First-principles data

Task: estimate the PBEsol+DMFT result for Cu₃SF₈ (C222, orthorhombic).
Answer: largest lasting magnetic moment of any d shell in the paramagnetic regime 0.000 μ_B, highest instantaneous on-site magnetic moment of the d electrons 0.106 μ_B and QP mass enhancement 1.000

Q: What does HSE06+D3 give for XeF₄ (I4/m, tetragonal) (remark: doubtful: two programs disagree under rVV10)?
A: The length of lattice vector c is 5.463 Å.